Compound; Symmetry; System; Functional; Remark; Result
MnFeNi2; Pmmm; -1% biaxial strain in the (001) plane; MEAM (force field); -; "strain-induced change in total energy 2.195 meV atom⁻¹; average in-plane stress (tensile positive) -3.063 GPa"
MgAl2S4; Pnma; under biaxial strain of +0.75% in the (010) plane; PET-OMat-S+D3(BJ) (machine-learned potential); -; "strain-induced change in total energy 0.946 meV atom⁻¹; average in-plane stress (tensile positive) 1.095 GPa"
WMoS2Se2; P-6m2; +1% uniaxial strain along [1-100]; GFN1-xTB (tight binding); -; "strain-induced change in total energy 0.873 meV atom⁻¹; uniaxial normal stress (compression negative) 1.531 GPa"
AlAs; -; under biaxial strain of -3% in the (001) plane; PBE; -; lowest Γ-point phonon frequency excluding acoustic modes (imaginary reported as negative) 356.5 cm-1
In2NP; P3m1; -; PBE; -; formation enthalpy 0.11 eV/atom
ScLaBiFeO6; R3; uniaxial strain ε = +1.5% along [0001]; r2SCAN; not the ground state; "max. atomic spin moment ms 3.850 μ_B; strain-induced change in total energy 1.037 meV atom⁻¹; uniaxial normal stress (compression negative) 1.722 GPa"
ScGaBi2O6; R3; uniaxial strain ε = +0.8% along [11-20]; CHGNet 0.3.0 (machine-learned potential); -; average volume per atom 13.2 Å3/atom
Si3GeC2; Cc; +2.4% biaxial strain in the (001) plane; r2SCAN; -; average volume per atom 13.8 Å3/atom
Si7C4Ge3; R3m; at 1 GPa; rev-vdW-DF2; -; density of states within about 0.4 eV of the Fermi energy 0.248 states/eV per atom
ordered InSe0.75S0.25; -; freestanding sheet; HSE06@PBE; -; calculated E_gap 2.28 eV
orthorhombic SrZrO3; Pnma; uniaxial ε_[010] = -3%, ε⊥ = 0; PBEsol; doubtful; orientationally averaged effective hole mass (harmonic average) 1.483 m0
Hf2NbTi3C6; C2/m; under biaxial strain of -3.6% in the (001) plane; r2SCAN; -; "longest center-to-vertex distance in the Ti coordination polyhedron 2.260 Å; out-of-plane strain ε⊥ for the (001) orientation 1.845 %"
Pb2BiNbO6; Pmm2; -; rVV10; -; calculated lowest direct band-gap energy E_dir 1.538 eV
WMo3S3Se5; P3m1; +2.4% biaxial strain in the (0001) plane, other dimensions held; HSE06@PBE; -; calculated lowest direct band-gap energy E_dir 1.795 eV
NiMn3Te4; C2/m; -; PBE; -; formation enthalpy -0.13 eV/atom
α-quartz-type FePO4; -; under biaxial strain of -1.5% in the (11-20) plane, other dimensions fixed; PBEsol; not the ground state; "average nearest-neighbour interatomic distance 1.594 Å; minimum distance from P to its nearest neighbors 1.541 Å; longest center-to-vertex distance in the P coordination polyhedron 1.545 Å"